Simulation summary

- Cu2Si [Fm-3m]: HSE06 lowest zone-center optical phonon frequency (negative if imaginary) 154.9 cm⁻¹